Zn2HgS2Se in Cm was studied in MACE-MPA-0 (machine-learned potential) (remark: without LO-TO splitting), where its highest zone-center phonon frequency equals 290 cm-1.
Within PBE, D022 niobium trialuminide (under 1.5 GPa pressure) is found to have a volume of 16 Å³/atom.